r2SCAN-D4//ωB97X-D3(BJ) run on gas-phase ion-pair formation e⁻ + RuEt(CO)2 → RuEt(CO)⁻ + CO⁺ + e⁻ (remark: not checked against measurements; a ground state's spin is unsure) finished: thermochemical threshold energy at 0 K = 15.04 eV
ωB97M-V//ωB97X-D3(BJ) run on gas-phase ion-pair formation e⁻ + Al(iBu) → Al⁺ + iBu⁻ + e⁻ (remark: not checked against measurements) finished: thermochemical threshold energy at 0 K = 8.46 eV
ωB97M-V//ωB97X-D3(BJ) run on gas-phase dissociative ionization e⁻ + AlH2(SiMe3) → AlH(SiMe3)⁺ + H + 2 e⁻ (remark: not checked against measurements) finished: thermochemical threshold energy at 0 K = 9.40 eV
B2GP-PLYP-D3(BJ)//ωB97X-D3(BJ) run on gas-phase dissociative electron attachment e⁻ + SiMe2(OEt)2 → SiMe2(OEt)⁻ + OEt (remark: not checked against measurements; a structure keeps a stray imaginary mode) finished: thermochemical threshold energy at 0 K = 4.29 eV
PBE0-D3(BJ)//ωB97X-D3(BJ) run on the gas-phase dissociative ionization e⁻ + HNEt2 → NHEt + C2H5⁺ + 2 e⁻, parent molecule: diethylamine finished: thermochemical threshold energy at 0 K = 11.47 eV
r2SCAN-D4//ωB97X-D3(BJ) run on gas-phase dissociative electron attachment e⁻ + AuCl(PMe3) → AuCl⁻ + PMe3 (remark: not checked against measurements) finished: thermochemical threshold energy at 0 K = 1.07 eV
r2SCAN-D4//ωB97X-D3(BJ) run on ion-pair production in the gas phase (e + WClBr → WBr⁺ + Cl⁻ + e) (remark: not checked against measurements; a ground state's spin is unsure) finished: thermochemical threshold energy at 0 K = 8.83 eV
ωB97M-V//ωB97X-D3(BJ) run on the gas-phase dissociative electron attachment e⁻ + GaMe(vinyl) → Ga(vinyl) + CH3⁻ (remark: not checked against measurements) finished: thermochemical threshold energy at 0 K = 1.30 eV